DFT results

Compound & Space group & Method & Result \\
\hline
ReOsB3 & P6_3mc & r²SCAN & D_calc 14.16 g/cm^3; energy relative to competing phases 21 meV per atom; cohesive energy 7.21 eV per atom; DOS(E_F) 0.20 per eV per atom \\
SrIr3O6 & C2/m & r²SCAN & D_calc 8.89 g/cm^3; energy relative to competing phases 131 meV per atom; cohesive energy 5.24 eV per atom; DOS(E_F) 0.30 per eV per atom \\
ZnFe5O9 & P2_1/c & r2SCAN+U & D_calc 5.35 g/cm^3; energy relative to competing phases 47 meV per atom \\
AgHgCd2InTeS4 & C222_1 & r2SCAN+rVV10 & D_calc 5.67 g/cm^3; energy relative to competing phases 51 meV per atom; cohesive energy 2.93 eV per atom \\